DFT-HSE06 run on Ag4Pb (R-3m, rhombohedral) finished: density of states within about 0.2 eV of the Fermi energy = 0.303 states/eV per atom
CHGNet 0.3.0 (machine-learned potential) run on Zn2OS (Pmmn, orthorhombic) finished: lowest optical phonon frequency at Γ (imaginary shown as negative) = -140.0 cm⁻¹
MACE-MPA-0 (machine-learned potential) run on ZrSn3O8 (Cm, monoclinic) finished: atomic volume = 14.7 Å³ per atom
r2SCAN+D3(BJ) run on C12H12CrO6 (R3, rhombohedral), at 1.5 GPa (remark: doubtful: two programs disagree under rVV10) finished: CBM effective mass = 4.09 m0
DFT-r2SCAN run on Nb2SSeTe2 (P3m1, trigonal), P3m1-ordered, unlike-pair fraction 27% (remark: doubtful: it includes the strain energy of another functional's geometry) finished: configurational energy relative to the ordered P3m1 structure containing 8% unlike pairs = 11.81 meV/atom
GFN1-xTB (tight binding) run on Be4ZnTe5 (I-4m2) finished: lowest optical phonon frequency at Γ (imaginary shown as negative) = 62.63 cm⁻¹
DFT-PBEsol run on ScAuIn (P-62m, hexagonal) finished: theoretical band gap = 0.00 eV
r2SCAN+rVV10 run on CdGe2Br6 (C2/m) finished: theoretical band gap = 2.77 eV
GLLB-SC run on PNO (Cc, monoclinic) finished: hole effective mass mh* harmonically averaged over directions = 1.556 m0
DFT-HSE06 run on Au4MnSe4 (I-42m, tetragonal) finished: atomic volume = 24.0 Å³ per atom
r2SCAN+rVV10 run on Ga2Se2S (Cm, monoclinic), in the Sb2Se2S lattice (remark: doubtful: a control may not isolate what it is meant to, or may not be quite as described) finished: hole effective mass mh* harmonically averaged over directions = 1.466 m0, VRH shear modulus G = 4.94 GPa, Hill-averaged Young's modulus = 12.70 GPa
DFT-PBEsol run on MoPd4Ag (Pmmm, orthorhombic), (010) in-plane biaxial strain of +2.4% finished: atomic volume = 15.1 Å³ per atom